DFT results

rhombohedral KCsCl2 [R-3m]; GW (G0W0 from PBEsol); calculated E_g (direct): 7.642 eV